Calculated properties

Calculations on Si substituting for Mo at the (211) twin boundary in C11b MoSi2 (substituting on the most compressed Mo site, one antisite atom per 0.85 nm²) with DFT-r2SCAN (remark: not checked against measurements) yield an energy of the segregated solute minus that of the solute on a substitutional site in bulk MoSi₂ of -0.82 eV.

With DFT-r2SCAN, we obtain for Al substituting for Mo at the coincidence interface of tetragonal MoSi2(110) with Si-terminated 3C-SiC(111) (substituting on the most compressed Mo site, one solute atom per 0.71 nm², matched at 4:9 surface cells, rotated by 0.1°, SiC strained by -2% and -2.3%) (remark: not checked against measurements; an idealized interface, with no sites tried inside the SiC) an energy of the segregated solute minus that of the solute on a substitutional site in bulk MoSi₂ of -0.77 eV.